{"formula": "Y₄N₂S₂Se", "sg": "C2/m, #12", "xc": "AM05", "me* [m_0]": 1.11}
{"formula": "Rb₃Li₃Zn₂CdS₆", "sg": "F222, #22", "xc": "r²SCAN", "me* [m_0]": 0.28}
{"formula": "zinc aluminate", "sg": "Cmcm, #63", "xc": "v2-sregTM", "me* [m_0]": 0.34}
{"formula": "MgHgCd₆S₄Se₄", "sg": "Pm, #6", "xc": "PBEsol", "me* [m_0]": 0.08}
{"formula": "CaMgZn₂Se₄", "sg": "Amm2, #38", "xc": "TASK", "me* [m_0]": 0.26}
{"formula": "Au₄In₄TeSe₇", "sg": "Pm, #6", "xc": "PBEsol", "me* [m_0]": 0.33}
{"formula": "Cu₄Zn₂Si₂S₆TeSe", "sg": "Pm, #6", "xc": "r²SCAN", "me* [m_0]": 0.22}
{"formula": "Re₂SSeTe₂", "sg": "P-1, #2", "case": "sheet, 1 layer", "xc": "r²SCAN", "remark": "doubtful", "me* [m_0]": 3.04}
{"formula": "CsBiSSe", "sg": "R3m, #160", "xc": "HSE06", "me* [m_0]": 0.22}
{"formula": "Y₃LuW₄N₁₂", "sg": "C2, #5", "xc": "optPBE-vdW", "remark": "doubtful", "me* [m_0]": 1.55}
{"formula": "FrSnTe3", "sg": "P-1", "xc": "PBEsol", "remark": "doubtful: it relaxed to a cell whose proportions differ from the given one's by over 8%", "me* [m_0]": 0.60}
{"formula": "GaAl₃BAs₅", "sg": "R3m, #160", "xc": "r2SCAN+D4", "me* [m_0]": 0.12}
{"formula": "Cs₃Ag₂Cl₃Br₂", "sg": "I4/mmm, #139", "xc": "r²SCAN", "me* [m_0]": 0.35}
{"formula": "Ta₂WMoO₁₁", "sg": "R3m, #160", "case": "sheet, 2 layers", "xc": "HLE17", "me* [m_0]": 0.66}
{"formula": "Cd2Zn8Se3S5Te2", "sg": "C2", "xc": "LDA", "me* [m_0]": 0.10}
{"formula": "Sb₈Se₅STe₆", "sg": "Cm, #8", "xc": "r2SCAN+D3(BJ)", "me* [m_0]": 0.17}